Fe on Al's site in wurtzite AlN [P63mc] (charge +1, spin 2, about C3v symmetry, nucleus: Al with 4 N at 1.87 to 1.95 Å, 3.12 Å from the atom with the most spin, mean of 3 alike) was studied in r2SCAN on HSE06 geometries (remark: the isotropic part lacks core polarization), where its isotropic ²⁷Al HFCC equals 4.55 MHz and its ²⁷Al anisotropic hyperfine constant b (A∥ = a + 2b) equals 0.79 MHz.

The vacancy-H pair (V(Al)–H(i)) in theta-Al2O3 (charge +1, spin 3/2, on the Al site with 4 O at a mean 1.77 Å, about Cs symmetry, nucleus: Al with 4 O at 1.75 to 1.80 Å, 3.38 Å from the atom with the most spin, mean of 2 alike) was studied in PBEsol on HSE06 geometries (remark: the isotropic part lacks core polarization), where its isotropic ²⁷Al HFCC equals -4.11 MHz and its ²⁷Al anisotropic hyperfine constant b (A∥ = a + 2b) equals 0.23 MHz.